Computed values

According to r²SCAN, hexagonal HfPo (No. 194) has a real permittivity ε′ at 633 nm of 3.1 and an ε<sub>2</sub> at 633 nm of 23. At the r²SCAN level, tetragonal Ca<sub>2</sub>GaSn<sub>2</sub> (No. 127) shows a real permittivity ε′ at 633 nm of -0.21 and an ε<sub>2</sub> at 633 nm of 19. According to r²SCAN, orthorhombic Hf<sub>3</sub>RhO (No. 63) has a real permittivity ε′ at 633 nm of 0.11 and an ε<sub>2</sub> at 633 nm of 17. According to r²SCAN, rhombohedral Mg<sub>12</sub>Zn<sub>6</sub>Ga (No. 148) has a real permittivity ε′ at 633 nm of -37 and an ε<sub>2</sub> at 633 nm of 18. At the r²SCAN level, tetragonal Sr<sub>2</sub>Mg<sub>3</sub>In<sub>4</sub>Al (No. 115) shows a real permittivity ε′ at 633 nm of 3.3 and an ε<sub>2</sub> at 633 nm of 21. According to r²SCAN, TaRh4Zn3 (P4/mmm) has a real permittivity ε′ at 633 nm of 11 and an ε<sub>2</sub> at 633 nm of 23. According to r²SCAN, rhombohedral SrPdCu<sub>2</sub>Ga<sub>4</sub> (No. 166) has a real permittivity ε′ at 633 nm of -3.7 and an ε<sub>2</sub> at 633 nm of 13. According to r²SCAN, tetragonal MnFe<sub>7</sub> (No. 139) has a real permittivity ε′ at 633 nm of 0.23 and an ε<sub>2</sub> at 633 nm of 15.